Pb2CdSnCl8 (lead cadmium tin chloride) in P2/m / r2SCAN+rVV10 shifted to the HSE06 gap / static refractive index n(0): 2.03 / electronic part of the relative permittivity (εel): 4.13 / real refractive index (589 nm): 2.11 / birefringence in the long-wavelength limit: 0.041 / birefringence Δn at 589 nm: 0.037 / Abbe coefficient: 18